Calculated properties

SnZrBaO₅ (R3̄m) / DFT (r2SCAN) / energy of formation: -2.90 eV per atom
Nb₂Sr₃CS₄ (P2/c) / DFT (r2SCAN) / energy of formation: -1.78 eV per atom
Ni₃EuSm₄C (Cmcm) / DFT (r2SCAN) / energy of formation: -0.26 eV per atom
CdRu₃W₃ (P4/nmm) / DFT (r2SCAN) / energy of formation: 0.18 eV per atom
RuMn₃TiP₄ (P2₁/m) / r2SCAN+rVV10 / energy of formation: -0.69 eV per atom
iron dioxide (FeO₂) (C2/m) / r2SCAN+U+rVV10 / energy of formation: -1.08 eV per atom
CoCuBa₂N₂ (Cmcm) / DFT (r2SCAN) / energy of formation: -0.50 eV per atom
ZnAgCoMoVSi (P1) / DFT (r2SCAN) / energy of formation: -0.23 eV per atom
BeSb2 (C2/c) / r2SCAN+rVV10 / energy of formation: 0.01 eV per atom
Cs₂TeI₄Cl₂ (C2/m) / DFT (r2SCAN) / energy of formation: -1.13 eV per atom
V₂In₄Fe₈CaO₂₄ (C2) / r2SCAN+U / energy of formation: -1.77 eV per atom
Sn3SbAs (R-3m) / r2SCAN+rVV10 / energy of formation: -0.02 eV per atom
monoclinic copper(II) niobate (P2₁/c) / DFT (r2SCAN) / energy of formation: -2.42 eV per atom
Ru₂SrSi (I4/mmm) / DFT (r2SCAN) / energy of formation: -0.10 eV per atom
Be₄P₂Te (P4₂/nmc) / r2SCAN+rVV10 / energy of formation: -0.32 eV per atom
SnZr₂O₆ (P2₁/c) / r2SCAN+rVV10 / energy of formation: -3.16 eV per atom
MnW₂Ti (F4̄3m) / DFT (r2SCAN) / energy of formation: 0.01 eV per atom
CoLiBr₂F (C2/m) / r2SCAN+U / energy of formation: -1.67 eV per atom
Cr₃V₂Si (P1̄) / DFT (r2SCAN) / energy of formation: -0.21 eV per atom
Fe₄OTe₅ (Pmc2₁) / DFT (r2SCAN) / energy of formation: -0.18 eV per atom
RhVO4 (P2/c) / DFT (r2SCAN) / energy of formation: -1.82 eV per atom
MgSn18S41 (P1) / r2SCAN+rVV10 / energy of formation: -0.47 eV per atom
Au₂SbSe₃ (P1) / r2SCAN+rVV10 / energy of formation: -0.09 eV per atom
Au₄NiS₃ (Pm) / r2SCAN+rVV10 / energy of formation: -0.14 eV per atom